Calculated properties

- bilayer of α-In2Se3-type In2S3 (fourfold side up) on α-In2Se3-type In2S3 (fourfold side down) in AbBcA AbCcA stacking, registry given bottom first, anions in caps: rev-vdW-DF2 (remark: not checked against measurements; sensitive to the choice of valence shells) energy relative to AbBcA BcAaB stacking 101.05 meV per unit cell, vertical distance between the nearest atomic planes of adjacent layers 3.694 Å
- bilayer of α-In2Se3 (fourfold side up) on α-In2Se3 (fourfold side down) in AbBcA AbCcA stacking, registry given bottom first, anions in caps: DFT (LDA) (remark: not checked against measurements) energy relative to AbBcA BcAaB stacking 112.29 meV per unit cell, vertical distance between the nearest atomic planes of adjacent layers 3.716 Å